r²SCAN+rVV10 gives the reaction AlCl3 → AlCl2* + Cl* (dissociative adsorption) on clean m-HfO2(-111) (1.31 nm² cell) a change in zero-point energy upon adsorption, before any reaction of 0.05 eV and a ZPE correction to ΔE_r, separated reactants → product of 0.06 eV.